DFT results

According to SCAN+rVV10, hexagonal TiWMo2Co12 (P-6m2, no. 187) has a calculated Eg of 0.00 eV.
According to HSE03, Nb2Pd3Ag (P4mm) has a calculated Eg of 0.00 eV.
At the SCAN+rVV10 level, cubic RbReF6 (Fm-3m, no. 225) shows a calculated Eg of 0.00 eV.
According to HSE06, hexagonal NaNi2Ga (P63/mmc, no. 194) has a calculated Eg of 0.00 eV.
As measured, NdSF (P4/nmm) has an optical gap of 2.6 eV (tetragonal, PbFCl type, diffuse reflectance). According to HSE06+SOC, tetragonal NdSF (P4/nmm, no. 129) has a calculated Eg of 1.95 eV.
According to HSE06+D3, C2Cl4N3P (Cmcm) (at 0.5 GPa) has a calculated Eg of 4.88 eV.
At the HSE06 level, trigonal CsPbInCl6 (P312, no. 149) ((0001) biaxial strain, ε = -1.5%) shows a calculated Eg of 4.58 eV.
At the DSH level, C4H5N3O2 (P1) (-1.5% uniaxial strain along [100]) shows a calculated Eg of 5.15 eV.
At the HSE06 level, MnFe8Ni3 (Pmmm) (at 7.5 GPa) shows a calculated Eg of 0.00 eV.
At the HSE06 level, orthorhombic CsAlTe2 (Immm, no. 71) shows a calculated Eg of 2.39 eV.
At the LC-ωPBE level, monoclinic KBi2NbS6 (C2/m, no. 12) shows a calculated Eg of 6.13 eV.
According to PBEsol+DMFT, tetragonal Y5NiSe4 (I4/m, no. 87) has a calculated Eg of 0.00 eV.